{"formula": "aqueous Si–N cleavage of the Si(NHSiH3)2(OH)-NHSiH3 cluster model of SiN_x with water as the reactant and HF as the promoter", "case": "3 further explicit waters, etchant at 1 mol/L, associative path", "xc": "PBE0-D3(BJ)/SMD//B3LYP-D4", "remark": "this method missed its lab check; in ωB97M-V/SMD it lies below a neighboring minimum, so is no barrier from that side", "free energy of the second transition state (Si–N bond breaking and hydrogen transfer) with respect to the isolated reactants at 25 °C [kJ mol⁻¹]": 46.4}
{"formula": "the aqueous cleavage of the Si-O bond of Si(OSiH3)F2-OSiH3 (a cluster model of SiO2) by HF with H3PO4", "case": "3 further explicit waters, etchant at 1 mol/L, its parts already together, associative path", "xc": "r2SCAN-D4/SMD//B3LYP-D4", "remark": "this method missed its lab check; in ωB97M-V/SMD it lies below a neighboring minimum, so is no barrier from that side", "ΔG‡(TS2, H transfer) measured from the separated reactants at 25 °C [kJ mol⁻¹]": 27.8}
{"formula": "NH3-assisted hydrolysis of the Si–Si bond in the silicon cluster model Si(SiH3)2(OH)-SiH3 in aqueous solution", "case": "3 further explicit waters, etchant at 1 mol/L, associative path", "xc": "LC-ωPBE-D3(BJ)/SMD//B3LYP-D4", "remark": "this method missed its lab check; no saddle was found, so a constrained structure stands in for it", "Gibbs free energy ΔG at 25 °C of the second transition state, in which the Si–Si bond breaks, referenced to infinitely separated reactants [kJ mol⁻¹]": 93.0}
{"formula": "aqueous-phase hydrolytic cleavage of the Si–Cl bond of SiCl2(OH)-Cl with H3O⁺ as the acid", "case": "3 further explicit waters, etchant at 1 mol/L, associative path", "xc": "DLPNO-CCSD(T)/CBS//B3LYP-D4 plus ωB97M-V/SMD solvation", "remark": "this method missed its lab check; in ωB97M-V/SMD it lies below a neighboring minimum, so is no barrier from that side; probably too high, as the hydronium must stay beside the bond", "ΔG‡(TS2, H transfer) measured from the separated reactants at 25 °C [kJ mol⁻¹]": 74.1}
{"formula": "the aqueous cleavage of the Si-C bond of Si(OH)3-C2H5 (a cluster model of a low-k film, as made or after a plasma) by water", "case": "3 further explicit waters, in pure water, dissociative path", "xc": "LC-ωPBE-D3(BJ)/SMD//B3LYP-D4", "remark": "this method missed its lab check; no saddle was found, so a constrained structure stands in for it", "ΔG of TS2 vs. separated reactants (Si–O formation, 25 °C) [kJ mol⁻¹]": 140.0}
{"formula": "the aqueous cleavage of the Si-N bond of Si(CH3)2(NH2)-NHSiH3 (a cluster model of SiCN) by HF2⁻", "case": "3 further explicit waters, etchant at 1 mol/L, associative path", "xc": "PBE0-D3(BJ)/SMD//B3LYP-D4", "remark": "this method missed its lab check; in ωB97M-V/SMD it lies below a neighboring minimum, so is no barrier from that side", "relative Gibbs energy of TS2 (2 H transfers, 25 °C, separated reactants = 0) [kJ mol⁻¹]": 59.6, "free energy of the third transition state (Si-N bond breaking with hydrogen transfer) with respect to the isolated reactants at 25 °C [kJ mol⁻¹]": 56.2}
{"formula": "the aqueous cleavage of the Si-N bond of Si(OH)3-NH2 (a cluster model of silicon nitride) by acid hydrolysis with H3O⁺", "case": "4 further explicit waters, etchant at 1 mol/L, associative path", "xc": "LC-ωPBE-D3(BJ)/SMD//B3LYP-D4", "remark": "this method missed its lab check; in ωB97M-V/SMD it lies below a neighboring minimum, so is no barrier from that side", "ΔG‡(TS2, H transfer) measured from the separated reactants at 25 °C [kJ mol⁻¹]": -13.7}
{"formula": "the aqueous oxidation of the In-P bond of In(OH)2(H2O)-PH2 (a cluster model of InP) by H2O2 with H3O⁺", "case": "3 further explicit waters, etchant at 1 mol/L, its parts already together, multistep oxidation", "xc": "r2SCAN-D4/SMD//B3LYP-D4", "remark": "this method missed its lab check; no saddle was found, so a constrained structure stands in for it; includes the metal's uptake of water; the metal may hold too few waters", "ΔG of TS2 vs. separated reactants (In–O formation, 25 °C) [kJ mol⁻¹]": -335.7}
{"formula": "Si–Ge bond cleavage in SiH(GeH3)2-GeH3 (a cluster model of SiGe) by HF2⁻ in aqueous solution", "case": "3 further explicit waters, etchant at 1 mol/L, associative path", "xc": "ωB97M-V/C-PCM//B3LYP-D4", "remark": "this method missed its lab check; no saddle was found, so a constrained structure stands in for it", "G(TS2) − G(separated reactants) for the Si–Ge bond-breaking step at 25 °C [kJ mol⁻¹]": 88.3}
{"formula": "Si–Ge bond cleavage in SiH(OH)2-GeH3 (a cluster model of SiGe) by F⁻ in aqueous solution", "case": "3 further explicit waters, etchant at 1 mol/L, associative path", "xc": "ωB97M-V/C-PCM//B3LYP-D4", "remark": "this method missed its lab check; in ωB97M-V/SMD it lies below a neighboring minimum, so is no barrier from that side", "G(TS2) − G(separated reactants) for the Si–Ge bond-breaking step at 25 °C [kJ mol⁻¹]": 12.7}
{"formula": "the aqueous cleavage of the Si-O bond of Si(OCH2CH3)3-OCH2CH3 by water", "case": "3 further explicit waters, in pure water, associative path", "xc": "r2SCAN-D4/SMD//B3LYP-D4", "remark": "this method missed its lab check; in ωB97M-V/SMD it lies below a neighboring minimum, so is no barrier from that side", "relative Gibbs energy of TS2 (2 H transfers, 25 °C, separated reactants = 0) [kJ mol⁻¹]": 78.6, "ΔG(separated reactants → TS3, 25 °C) for Si–O cleavage coupled with 2 H transfers [kJ mol⁻¹]": 78.4}
{"formula": "the aqueous cleavage of the Si-O bond of Si(OH)2F-OH by HF with H3O⁺", "case": "3 further explicit waters, etchant at 1 mol/L, its parts already together, associative path", "xc": "PBE0-D3(BJ)/SMD//B3LYP-D4", "remark": "this method missed its lab check; in ωB97M-V/SMD it lies below a neighboring minimum, so is no barrier from that side", "ΔG‡(TS2, H transfer) measured from the separated reactants at 25 °C [kJ mol⁻¹]": 27.4}
{"formula": "Si(NH2)2F-NHSiH3 + H2O reaction in aqueous solution (Si–N cleavage, silicon nitride cluster model)", "case": "1 further explicit water, in pure water, associative path", "xc": "ωB97M-V/C-PCM//B3LYP-D4", "remark": "this method missed its lab check; in ωB97M-V/SMD it lies below a neighboring minimum, so is no barrier from that side", "ΔG‡(TS2, H transfer) measured from the separated reactants at 25 °C [kJ mol⁻¹]": 49.1, "free energy of the third activated complex (H transfer) relative to the sum of the individual reactant free energies at 25 °C [kJ mol⁻¹]": 52.4}
{"formula": "the aqueous oxidation of the Ge-Sn bond of Ge(OH)3-SnH3 (a cluster model of GeSn) by H2O2", "case": "3 further explicit waters, etchant at 1 mol/L, multistep oxidation", "xc": "ωB97M-V/SMD//B3LYP-D4", "remark": "this method missed its lab check; probably too high, as this functional overestimates saddles with a long O-O bond", "Gibbs energy of the second transition state relative to the separated reactants (Sn-O forms, Ge-Sn breaks, O-O breaks and 2 H transfers, 25 °C) [kJ/mol]": 129.2}
{"formula": "aqueous cleavage of the Si-O bond of SiF3-OSO2OH (a cluster model of SiO2 in sulfuric acid) by HF", "case": "3 further explicit waters, etchant at 1 mol/L, associative path", "xc": "LC-ωPBE-D3(BJ)/SMD//B3LYP-D4", "remark": "this method missed its lab check; no saddle was found, so a constrained structure stands in for it", "free energy of the second transition state (Si–O bond breaking and hydrogen transfer) with respect to the isolated reactants at 25 °C [kJ mol⁻¹]": -52.0}
{"formula": "Si–Si bond scission by HF2⁻ in water for the silicon model cluster Si(SiH3)2(OH)–SiH3", "case": "3 further explicit waters, etchant at 1 mol/L, associative path", "xc": "ωB97M-V/C-PCM//B3LYP-D4", "remark": "this method missed its lab check; no saddle was found, so a constrained structure stands in for it", "Gibbs free energy ΔG at 25 °C of the second transition state, in which the Si–Si bond breaks, referenced to infinitely separated reactants [kJ mol⁻¹]": 73.1}
{"formula": "Si–O bond cleavage in Si(OH)F2-OSiH3 (a cluster model of SiO2) by HF in aqueous solution", "case": "3 further explicit waters, etchant at 1 mol/L, associative path", "xc": "ωB97M-V/SMD//B3LYP-D4", "remark": "this method missed its lab check; in ωB97M-V/SMD it lies below a neighboring minimum, so is no barrier from that side", "ΔG‡(TS2, H transfer) measured from the separated reactants at 25 °C [kJ mol⁻¹]": 26.5}
{"formula": "aqueous cleavage of the Si-N bond of Si(OSi(OH)3)(OH)2-NHSiH3 (a cluster model of nitride with silica on it) by water", "case": "3 further explicit waters, in pure water, associative path", "xc": "ωB97M-V/C-PCM//B3LYP-D4", "remark": "this method missed its lab check; in ωB97M-V/SMD it lies below a neighboring minimum, so is no barrier from that side", "relative Gibbs energy of TS2 (2 H transfers, 25 °C, separated reactants = 0) [kJ mol⁻¹]": 68.7}
{"formula": "the aqueous cleavage of the Ge-Si bond of GeH3-SiH3 (a cluster model of SiGe) by water", "case": "3 further explicit waters, in pure water, direct path with no adduct", "xc": "ωB97M-V/SMD//B3LYP-D4", "remark": "this method missed its lab check; in ωB97M-V/SMD it lies below a neighboring minimum, so is no barrier from that side", "relative Gibbs energy of TS2 (2 H transfers, 25 °C, separated reactants = 0) [kJ mol⁻¹]": 177.9}
{"formula": "Si–Ge bond cleavage in SiH2(OH)-Ge(GeH3)3 (a cluster model of SiGe) by HF in aqueous solution", "case": "3 further explicit waters, etchant at 1 mol/L, associative path", "xc": "LC-ωPBE-D3(BJ)/SMD//B3LYP-D4", "remark": "this method missed its lab check; in ωB97M-V/SMD it lies below a neighboring minimum, so is no barrier from that side", "G(TS2) − G(separated reactants) for the Si–Ge bond-breaking step at 25 °C [kJ mol⁻¹]": 72.2}
{"formula": "the aqueous cleavage of the Hf-N bond of Hf(OH)3-NHHf(OH)3 (a cluster model of the oxidised surface of a nitride of Hf) by HF with H3O⁺", "case": "3 further explicit waters, etchant at 1 mol/L, its parts already together, a path on which the metal first binds the new group", "xc": "ωB97M-V/SMD//B3LYP-D4", "remark": "this method missed its lab check; no saddle was found, so a constrained structure stands in for it; includes the metal's uptake of water; the metal may hold too few waters; forms with a further bridge, which can be much lower, were left out", "G(TS2) − G(separated reactants) for the Hf–N bond-breaking step at 25 °C [kJ mol⁻¹]": -178.8}
{"formula": "reaction of aqueous HF plus H3O⁺ that breaks the Zr–N bond in a Zr(OH)3-NHZr(OH)3 cluster representing the oxidized surface of zirconium nitride", "case": "3 further explicit waters, etchant at 1 mol/L, its parts already together, a path on which the metal first binds the new group", "xc": "r2SCAN-D4/SMD//B3LYP-D4", "remark": "this method missed its lab check; no saddle was found, so a constrained structure stands in for it; includes the metal's uptake of water; the metal may hold too few waters; forms with a further bridge, which can be much lower, were left out", "G(TS2) − G(separated reactants) for the Zr–N bond-breaking step at 25 °C [kJ mol⁻¹]": -156.1}
{"formula": "hydrolytic cleavage of the germanium–oxygen bond of the GeO2 model compound Ge(OH)2F-OGe(OH)3 by H2O in an aqueous medium", "case": "3 further explicit waters, in pure water, associative path", "xc": "r2SCAN-D4/SMD//B3LYP-D4", "remark": "this method missed its lab check; in ωB97M-V/SMD it lies below a neighboring minimum, so is no barrier from that side", "ΔG‡(TS2, H transfer) measured from the separated reactants at 25 °C [kJ mol⁻¹]": -16.8}
{"formula": "Si-H bond cleavage in Si(GeH3)2(OH)-H (a cluster model of SiGe) by F⁻ in aqueous solution", "case": "3 further explicit waters, etchant at 1 mol/L, associative path", "xc": "ωB97M-V/C-PCM//B3LYP-D4", "remark": "this method missed its lab check; no saddle was found, so a constrained structure stands in for it", "G(TS2) − G(separated reactants) for the Si–H bond-breaking step at 25 °C [kJ mol⁻¹]": 82.3}
{"formula": "Si–O bond-breaking reaction of the SiO2 model cluster Si(OH)3-OSiH3 with HF and H3PO4 in water", "case": "3 further explicit waters, etchant at 1 mol/L, its parts already together, associative path", "xc": "ωB97M-V/SMD//B3LYP-D4", "remark": "this method missed its lab check; in ωB97M-V/SMD it lies below a neighboring minimum, so is no barrier from that side", "ΔG‡(TS2, H transfer) measured from the separated reactants at 25 °C [kJ mol⁻¹]": 40.4, "Gibbs free energy of TS3 (Si-O bond cleavage) relative to the separated reactants at 25 °C [kJ mol⁻¹]": 35.3}
{"formula": "Si–Br bond-breaking reaction in water between NH3 and the Si(SiH3)3–Br cluster model of halogen-etched Si", "case": "3 further explicit waters, etchant at 1 mol/L, associative path", "xc": "r2SCAN-D4/SMD//B3LYP-D4", "remark": "this method missed its lab check; no saddle was found, so a constrained structure stands in for it", "G(TS2) − G(separated reactants) for the Si–Br bond-breaking step at 25 °C [kJ mol⁻¹]": 32.6}
{"formula": "Si–O bond cleavage in Si(OH)3-OSi(OH)3 (a cluster model of SiO2) by OH⁻ in aqueous solution", "case": "6 further explicit waters, etchant at 1 mol/L, associative path", "xc": "r2SCAN-D4/SMD//B3LYP-D4", "remark": "this method missed its lab check; in ωB97M-V/SMD it lies below a neighboring minimum, so is no barrier from that side", "relative Gibbs energy of TS2 (2 H transfers, 25 °C, separated reactants = 0) [kJ mol⁻¹]": 4.8}
{"formula": "Y–O cleavage reaction Y(OH)2(H2O)–OSi(OH)3 + HF + H3O⁺ in water (yttrium silicate cluster model)", "case": "3 further explicit waters, etchant at 1 mol/L, its parts already together, a path on which the metal first binds the new group", "xc": "LC-ωPBE-D3(BJ)/SMD//B3LYP-D4", "remark": "this method missed its lab check; in ωB97M-V/SMD it lies below a neighboring minimum, so is no barrier from that side; includes the metal's uptake of water; the metal may hold too few waters; forms with a further bridge, which can be much lower, were left out", "relative Gibbs energy of TS2 (2 H transfers, 25 °C, separated reactants = 0) [kJ mol⁻¹]": -143.0, "Gibbs free energy of TS3 (Y-O bond cleavage) relative to the separated reactants at 25 °C [kJ mol⁻¹]": -127.2}
{"formula": "HF-induced Ge–N bond rupture in the oxidized germanium nitride surface model Ge(OH)3-NH2 under aqueous conditions", "case": "3 further explicit waters, etchant at 1 mol/L, associative path", "xc": "PBE0-D3(BJ)/SMD//B3LYP-D4", "remark": "this method missed its lab check; a structure keeps a stray imaginary mode", "G(TS2) − G(separated reactants) for the Ge–N bond-breaking step at 25 °C [kJ mol⁻¹]": -3.0}
{"formula": "the aqueous cleavage of the Si-O bond of Si(OH)F2-OSiH3 (a cluster model of SiO2) by H2SO4", "case": "3 further explicit waters, etchant at 1 mol/L, its parts already together, associative path", "xc": "r2SCAN-D4/SMD//B3LYP-D4", "remark": "this method missed its lab check; in ωB97M-V/SMD it lies below a neighboring minimum, so is no barrier from that side", "ΔG‡(TS2, H transfer) measured from the separated reactants at 25 °C [kJ mol⁻¹]": 55.7}
{"formula": "H3PO4-promoted aqueous Ge-Ge hydrolysis in germanium modeled as the GeH2(GeH3)-GeH3 cluster", "case": "3 further explicit waters, etchant at 1 mol/L, direct path with no adduct", "xc": "r2SCAN-D4/SMD//B3LYP-D4", "remark": "this method missed its lab check; in ωB97M-V/SMD it lies below a neighboring minimum, so is no barrier from that side", "ΔG‡(TS2, H transfer) measured from the separated reactants at 25 °C [kJ mol⁻¹]": 148.1}
{"formula": "Ge–O bond cleavage in GeCl(OH)2-OGeH3 (a cluster model of GeO2) by HCl in aqueous solution", "case": "3 further explicit waters, etchant at 1 mol/L, its parts already together, associative path", "xc": "LC-ωPBE-D3(BJ)/SMD//B3LYP-D4", "remark": "this method missed its lab check; in ωB97M-V/SMD it lies below a neighboring minimum, so is no barrier from that side", "ΔG‡(TS2, H transfer) measured from the separated reactants at 25 °C [kJ mol⁻¹]": 25.2}